Calculated properties

Task: estimate the rev-vdW-DF2 result for the reaction AlH3(N(CH3)3)* → AlH3* + N(CH3)3* on Mo(110) precovered with 2.3 (Cp) per nm² (1.75 nm² cell) (remark: this method missed its lab check on clean surfaces' barriers; the clean surface was searched harder than the layer; the clean surface's cell may differ in width).
Answer: TS energy shift, covered minus clean surface, gas-referenced -0.14 eV